Simulation summary

| Formula | Symmetry | Case | Functional | Remark | Result |
|---|---|---|---|---|---|
| rhombohedral SnNBr | R-3m | - | r2SCAN+D3(BJ) | - | volume 18.8 Å³ per atom |
| triclinic C4H5N3Te | P-1 | - | SOGGA11 | doubtful | electron effective mass 2.21 electron masses |
| trigonal ScAgSe2 | P-3m1 | - | PBEsol | - | calculated smallest direct gap 0.948 eV |
| BaSeP2O8 | C2/m | -1.5% biaxial strain in the (001) plane | DD-r2SCANH | - | calculated smallest direct gap 5.504 eV |